| Formula | Space group | System | Theory | Remark | Result |
|---|---|---|---|---|---|
| m-ZrO2 | - | Nb_Zr-O_i complex | PBE0 | - | transition level ε(-/2-) measured from the VBM 4.59 eV |
| defect chalcopyrite ZnAl2Te4 | - | Te_Zn | r2SCAN+rVV10 with HSE06 band edges | - | transition level ε(2+/+) measured from the VBM 0.19 eV; transition level ε(2+/+) measured down from the CBM 2.25 eV; transition level ε(+/0) measured from the VBM 0.66 eV; transition level ε(+/0) measured down from the CBM 1.79 eV; transition level ε(0/-) measured from the VBM 1.49 eV; transition level ε(0/-) measured down from the CBM 0.95 eV |
| alpha-NaFeO2-type SrHfN2 | R-3m, rhombohedral | v_Hf | r2SCAN with HSE06 band edges | further charges may be stable | transition level ε(4+/2+) measured from the VBM 0.36 eV; transition level ε(4+/2+) measured down from the CBM 0.83 eV; transition level ε(2+/4-) measured from the VBM 0.86 eV; transition level ε(2+/4-) measured down from the CBM 0.33 eV |
| Ba2OTe | P4/nmm, tetragonal | K_Ba, crystallographic site 2a located at 0.75, 0.25, 0 | r2SCAN+rVV10 with HSE06 band edges | further charges may be stable | transition level ε(0/-) measured from the VBM 0.25 eV; transition level ε(0/-) measured down from the CBM 2.36 eV |
| gamma-Si3N4 | Fd-3m, cubic | N_Si, crystallographic site 8a located at 0.12, 0.12, 0.12 | r2SCAN with HSE06 band edges | further charges may be stable | transition level ε(+/0) measured from the VBM 2.01 eV; transition level ε(+/0) measured down from the CBM 2.74 eV; transition level ε(0/-) measured from the VBM 2.45 eV; transition level ε(0/-) measured down from the CBM 2.30 eV; transition level ε(-/2-) measured from the VBM 3.51 eV; transition level ε(-/2-) measured down from the CBM 1.24 eV |
| MgAl2SiN4 | I-42m, tetragonal | v_Al | DFT-HSE06 | - | transition level ε(2-/3-) measured from the VBM 3.06 eV; transition level ε(2-/3-) measured down from the CBM 1.42 eV |
| pyrite-type PtP2 | Pa-3, cubic | Ge_P | DFT-HSE06 | - | transition level ε(0/-) measured from the VBM 0.00 eV; transition level ε(0/-) measured down from the CBM 1.68 eV |
| BaGeTeO6 | P312, trigonal | Sb_Te | DFT-HSE06 | further charges may be stable | transition level ε(+/0) measured from the VBM 0.60 eV; transition level ε(+/0) measured down from the CBM 4.43 eV; transition level ε(0/-) measured from the VBM 1.25 eV; transition level ε(0/-) measured down from the CBM 3.77 eV |
| KZn2(BO3)Cl2 | R32, rhombohedral | F_O | DD-RSH-CAM | - | transition level ε(+/-) measured from the VBM 6.49 eV; transition level ε(+/-) measured down from the CBM 2.18 eV |
| CaF2 | Pnma | Na on Ca's site | DD-RSH-CAM | further charges may be stable | transition level ε(+/0) measured from the VBM 1.48 eV; transition level ε(+/0) measured down from the CBM 12.14 eV; transition level ε(0/-) measured from the VBM 3.61 eV; transition level ε(0/-) measured down from the CBM 10.01 eV |
| chalcopyrite MgGeP2 | - | Ge_Mg | r2SCAN with HSE06 band edges | - | transition level ε(2+/+) measured from the VBM 1.03 eV; transition level ε(2+/+) measured down from the CBM 1.08 eV; transition level ε(+/0) measured from the VBM 1.31 eV; transition level ε(+/0) measured down from the CBM 0.80 eV |
| C8H8O2 | P21/c, monoclinic | v_C | DD-RSH-CAM | - | transition level ε(+/0) measured from the VBM 1.00 eV; transition level ε(+/0) measured down from the CBM 4.44 eV |